Simulation summary

aluminum adlayer on RuAl(110) with mixed Al/Ru termination, 1.01 nm² cell | rev-vdW-DF2 (remark: not checked against measurements) | mean energy of formation per adsorbate from Al(s) at 11.8 per nm²: -0.76 eV | mean energy of formation per adsorbate from Al(s) at 15.8 per nm²: -0.59 eV
OH adsorbate layer on the Al-terminated (110) surface of γ-TiAl, 1.37 nm² cell | optB88-vdW//rev-vdW-DF2 (remark: not checked against measurements; the surface itself rearranges) | mean energy of formation per adsorbate from H2O(g) and H2(g) at 15.3 per nm²: -1.57 eV | mean energy of formation per adsorbate from H2O(g) and H2(g) at 17.5 per nm²: -1.52 eV | mean energy of formation per adsorbate from H2O(g) and H2(g) at 18.3 per nm²: -1.46 eV
Si-terminated IrSi(011) surface with adsorbed O atoms (lattice axes b < a < c), 1.57 nm² cell | r2SCAN+rVV10//rev-vdW-DF2 (remark: not checked against measurements; the surface itself rearranges; lies above a mixture of thinner and denser layers in rev-vdW-DF2) | ΔEf per adsorbate at 5.1 nm^-2 vs. O2(g), mean: -2.56 eV
an adlayer of atomic Al on Ir(211), 1.09 nm² cell | optB88-vdW//rev-vdW-DF2 (remark: not checked against measurements) | mean energy of formation per adsorbate from Al(s) at 16.4 per nm²: -1.11 eV
adlayer of atomic Si on Ni-terminated δ-Ni2Si(100) (axes b < a < c), 1.05 nm² cell | r2SCAN+rVV10//rev-vdW-DF2 (remark: not checked against measurements) | mean energy of formation per adsorbate from SiH4(g) and H2(g) at 15.3 per nm²: -0.48 eV
layer of adsorbed CHC on Si/Ti-terminated C54-phase TiSi2(131) (lattice parameters a < b < c), 1.11 nm² cell | RPBE//rev-vdW-DF2 (remark: not checked against measurements; the surface itself rearranges; lies above a mixture of thinner and denser layers in rev-vdW-DF2) | mean energy of formation per adsorbate from CH4(g) and H2(g) at 7.2 per nm²: 3.88 eV
NH2/Rh(111), 1.01 nm² cell | rev-vdW-DF2 | mean energy of formation per adsorbate from NH3(g) and H2(g) at 1.0 per nm²: -0.48 eV | mean energy of formation per adsorbate from NH3(g) and H2(g) at 4.0 per nm²: -0.41 eV | mean energy of formation per adsorbate from NH3(g) and H2(g) at 6.0 per nm²: -0.34 eV | mean energy of formation per adsorbate from NH3(g) and H2(g) at 7.9 per nm²: -0.31 eV | mean energy of formation per adsorbate from NH3(g) and H2(g) at 11.9 per nm²: 0.07 eV
acetylacetonate (acac) adlayer on Co/Si-terminated CoSi(100), 1.56 nm² cell, acac: acetylacetonate | optB88-vdW//rev-vdW-DF2 (remark: not checked against measurements) | E_f/adsorbate (mean) at 5.1 per nm², gas references CH4, H2O and H2: 4.85 eV
an adlayer of atomic C on Sc/Si-terminated ScSi(010) (axes c < a < b), 1.16 nm² cell | RPBE//rev-vdW-DF2 (remark: not checked against measurements) | mean energy of formation per adsorbate from CH4(g) and H2(g) at 0.9 per nm²: 2.67 eV
adsorbed layer of O atoms on Si-terminated TaSi2(10-12), 1.53 nm² cell | RPBE//rev-vdW-DF2 (remark: not checked against measurements; the surface itself rearranges) | ΔEf per adsorbate at 13.8 nm^-2 vs. O2(g), mean: -3.30 eV | ΔEf per adsorbate at 15.7 nm^-2 vs. O2(g), mean: -3.26 eV
an adlayer of atomic O on N-terminated ε-TaN(10-11), 1.12 nm² cell | optB88-vdW//rev-vdW-DF2 (remark: not checked against measurements; the surface itself rearranges; the thin slab's top layer has slid) | ΔEf per adsorbate at 12.5 nm^-2 vs. O2(g), mean: -3.59 eV
an adlayer of atomic I on Si-terminated MnP-type RhSi(011) (axes b < a < c), 1.58 nm² cell | optB88-vdW//rev-vdW-DF2 (remark: not checked against measurements) | ΔEf per adsorbate at 10.1 nm^-2 vs. I2(g), mean: -1.00 eV
adlayer of atomic Si on Mo/Si-terminated tetragonal MoSi2(110), 1.25 nm² cell | RPBE//rev-vdW-DF2 (remark: not checked against measurements; lies above a mixture of thinner and denser layers in rev-vdW-DF2) | mean energy of formation per adsorbate from SiH4(g) and H2(g) at 5.6 per nm²: -0.15 eV | mean energy of formation per adsorbate from SiH4(g) and H2(g) at 8.0 per nm²: -0.13 eV
acetylacetonate (acac) adlayer on Ni/Si-terminated NiSi(111), 1.16 nm² cell, acac: acetylacetonate | RPBE//rev-vdW-DF2 (remark: not checked against measurements; lies above a mixture of thinner and denser layers in rev-vdW-DF2) | E_f/adsorbate (mean) at 3.5 per nm², gas references CH4, H2O and H2: 6.52 eV
bromine adatom layer on the silicon-terminated (112) surface of the tetragonal polymorph of WSi2, 1.24 nm² cell | r2SCAN+rVV10//rev-vdW-DF2 (remark: not checked against measurements; the surface itself rearranges; may be far too high, as forms that rebuild the surface were set aside) | ΔEf per adsorbate at 10.5 nm^-2 vs. Br2(g), mean: -1.31 eV
adsorbed layer of Ni atoms on Al/Ni-terminated NiAl(110), 0.94 nm² cell | r2SCAN+rVV10//rev-vdW-DF2 (remark: not checked against measurements; lies above a mixture of thinner and denser layers in rev-vdW-DF2; may include the slab's own magnetism; the program warned about an electronic state) | mean energy of formation per adsorbate from Ni(s) at 10.7 per nm²: 0.53 eV | mean energy of formation per adsorbate from Ni(s) at 14.9 per nm²: 0.37 eV
an adlayer of CH on Co(0001), 0.85 nm² cell | r2SCAN+rVV10//rev-vdW-DF2 (remark: not checked against measurements; its magnetic state may differ from rev-vdW-DF2's; the program warned about an electronic state) | mean energy of formation per adsorbate from CH4(g) and H2(g) at 9.4 per nm²: 1.37 eV | mean energy of formation per adsorbate from CH4(g) and H2(g) at 11.8 per nm²: 1.50 eV
adsorbed layer of H atoms on Al-terminated Al3Ta(110), 1.4 nm² cell | optB88-vdW//rev-vdW-DF2 (remark: not checked against measurements) | ΔEf per adsorbate at 0.7 nm^-2 vs. H2(g), mean: 0.05 eV | ΔEf per adsorbate at 6.5 nm^-2 vs. H2(g), mean: -0.12 eV | ΔEf per adsorbate at 8.6 nm^-2 vs. H2(g), mean: -0.14 eV | ΔEf per adsorbate at 10.8 nm^-2 vs. H2(g), mean: -0.14 eV | ΔEf per adsorbate at 12.9 nm^-2 vs. H2(g), mean: -0.14 eV
an adlayer of EtCp on Ni(111), 0.85 nm² cell | rev-vdW-DF2 (remark: not checked against measurements) | mean energy of formation per adsorbate from CH4(g) and H2(g) at 1.2 per nm²: 5.20 eV | mean energy of formation per adsorbate from CH4(g) and H2(g) at 2.4 per nm²: 5.41 eV | mean energy of formation per adsorbate from CH4(g) and H2(g) at 3.5 per nm²: 5.98 eV
adsorbed layer of Ti atoms on Al-terminated Al3Ti(110), 1.4 nm² cell | r2SCAN+rVV10//rev-vdW-DF2 (remark: not checked against measurements; the surface itself rearranges; the program warned about an electronic state) | mean energy of formation per adsorbate from Ti(s) at 17.9 per nm²: 0.24 eV
NH2/Ru(0001), 1.02 nm² cell | RPBE//rev-vdW-DF2 | mean energy of formation per adsorbate from NH3(g) and H2(g) at 13.8 per nm²: 0.62 eV | mean energy of formation per adsorbate from NH3(g) and H2(g) at 15.7 per nm²: 1.02 eV
acetylacetonate (acac) adlayer on Al/Ir-terminated IrAl(110), 1.79 nm² cell, acac: acetylacetonate | rev-vdW-DF2 (remark: not checked against measurements) | E_f/adsorbate (mean) at 3.9 per nm², gas references CH4, H2O and H2: 4.62 eV | E_f/adsorbate (mean) at 4.5 per nm², gas references CH4, H2O and H2: 4.85 eV
Si-terminated PtSi(011) surface with adsorbed P atoms (lattice axes b < a < c), 1.58 nm² cell | rev-vdW-DF2 (remark: not checked against measurements; the surface itself rearranges) | mean energy of formation per adsorbate from PH3(g) and H2(g) at 12.7 per nm²: -0.41 eV | mean energy of formation per adsorbate from PH3(g) and H2(g) at 15.2 per nm²: -0.30 eV
HCOO/Mo(321), 1.11 nm² cell | RPBE//rev-vdW-DF2 (remark: at best metastable in rev-vdW-DF2; a forced packing, past saturation) | E_f/adsorbate (mean) at 13.5 per nm², gas references H2O, CH4 and H2: 2.56 eV
surface-bound CHC on the mixed Co/Si-terminated (110) plane of CoSi2, 1.21 nm² cell | r2SCAN+rVV10//rev-vdW-DF2 (remark: not checked against measurements; the surface itself rearranges) | mean energy of formation per adsorbate from CH4(g) and H2(g) at 13.2 per nm²: 4.33 eV
CH/W(110), 1.14 nm² cell | optB88-vdW//rev-vdW-DF2 | mean energy of formation per adsorbate from CH4(g) and H2(g) at 0.9 per nm²: -0.05 eV | mean energy of formation per adsorbate from CH4(g) and H2(g) at 3.5 per nm²: -0.15 eV | mean energy of formation per adsorbate from CH4(g) and H2(g) at 5.3 per nm²: 0.10 eV | mean energy of formation per adsorbate from CH4(g) and H2(g) at 7.0 per nm²: 0.22 eV | mean energy of formation per adsorbate from CH4(g) and H2(g) at 8.8 per nm²: 0.35 eV | mean energy of formation per adsorbate from CH4(g) and H2(g) at 10.5 per nm²: 0.45 eV
SiCl adlayer on the Si-terminated TiSi(210) surface (b < c < a), 0.97 nm² cell | rev-vdW-DF2 (remark: not checked against measurements) | E_f/adsorbate (mean) at 1.0 per nm², gas references SiH4, HCl and H2: -1.21 eV | E_f/adsorbate (mean) at 12.3 per nm², gas references SiH4, HCl and H2: -0.65 eV
SiF* on Ru/Si-terminated RuSi(110) (CsCl-type), 0.97 nm² cell | r2SCAN+rVV10//rev-vdW-DF2 (remark: not checked against measurements; lies above a mixture of thinner and denser layers in rev-vdW-DF2) | E_f/adsorbate (mean) at 6.2 per nm², gas references HF, SiH4 and H2: -1.76 eV
atomic Br adlayer on Hf/N-terminated HfN(100), 1.03 nm² cell | rev-vdW-DF2 (remark: not checked against measurements; the program warned about an electronic state) | ΔEf per adsorbate at 8.8 nm^-2 vs. Br2(g), mean: -2.46 eV
an adlayer of atomic C on Si/Ti-terminated Ti5Si3(0001), 1.44 nm² cell | r2SCAN+rVV10//rev-vdW-DF2 (remark: not checked against measurements; the surface itself rearranges; run without spin, with rev-vdW-DF2's change with spin added) | mean energy of formation per adsorbate from CH4(g) and H2(g) at 4.9 per nm²: 0.44 eV | mean energy of formation per adsorbate from CH4(g) and H2(g) at 6.3 per nm²: 0.77 eV | mean energy of formation per adsorbate from CH4(g) and H2(g) at 10.4 per nm²: 1.26 eV | mean energy of formation per adsorbate from CH4(g) and H2(g) at 14.6 per nm²: 1.51 eV
an adlayer of acac on Al/Co-terminated CoAl(110), 1.6 nm² cell, acac: acetylacetonate | RPBE//rev-vdW-DF2 (remark: not checked against measurements; may include the slab's own magnetism) | E_f/adsorbate (mean) at 3.1 per nm², gas references CH4, H2O and H2: 6.80 eV
surface-bound CHC on the mixed Al/Sc-terminated (111) plane of Al3Sc, 1.16 nm² cell | RPBE//rev-vdW-DF2 (remark: not checked against measurements; the surface itself rearranges) | mean energy of formation per adsorbate from CH4(g) and H2(g) at 6.9 per nm²: 3.76 eV